Calculated properties

[DFT-r2SCAN] Zr3Bi on amorphous HfO2 (remark: a learned potential made the glass; this method failed a lab check: effective work function on HfO₂): effective work function of the metal on the dielectric = 3.56 eV
[r2SCAN+rVV10] Pna21 ZnCl2(010) on Fd-3m C(110): shortest interatomic distance across the interface = 1.81 Å
[r2SCAN+rVV10 with HSE06 band edges] tetragonal BaTiO3(210)/SnSe(010) [Cmcm]: ΔE_v (BaTiO3 relative to SnSe) = -2.87 eV, ΔE_c (BaTiO3 relative to SnSe) = -0.0748 eV
[r2SCAN+rVV10 with HSE06 band edges] cubic PrMg(110) contact to cubic SrTiO3(110), fit 3 (remark: this method failed a lab check: a barrier's change between two metals on one substrate; 4f levels left out): Schottky barrier height for electrons = 0.0518 eV, Schottky barrier height for holes = 3.28 eV